Simulation summary

crystal, case, theory, remark, isotropic ²⁹Si hyperfine coupling a [MHz], axial ²⁹Si hyperfine coupling b (A∥ = a + 2b) [MHz]
4H-carborundum, "magnesium-fluorine pair (Mg_Si–F_i), 4H polytype, charge +1, spin 1, on the quasi-cubic site of Si, about Cs symmetry, nucleus: Si with 4 C at 1.85 to 1.89 Å, 1.85 Å from the atom with the most spin, mean of 2 alike, the higher in isotropic coupling's size of 2 such", HSE06, the isotropic part lacks core polarization, 14.5, -0.22
beta-trisilicon tetranitride, "germanium-magnesium pair (Ge_Si–Mg_Si), charge -1, spin 1/2, about Cs symmetry, nucleus: Si with 4 N at 1.72 to 1.74 Å, 3.41 Å from the atom with the most spin, mean of 2 alike", DD-PBE0 on HSE06 geometries, the isotropic part lacks core polarization, 3.62, -0.43
elemental silicon, "zinc-chromium pair (Zn_Si–Cr_i), charge -1, spin 5/2, about C3v symmetry, nucleus: Si with 3 Si at 2.34 to 2.38 Å, 1 Zn at 2.45 Å and 1 Cr at 2.68 Å, 2.68 Å from the atom with the most spin, mean of 3 alike", HSE06, "rough, as it's sensitive to the k-mesh; the isotropic part lacks core polarization", 4.07, -1.56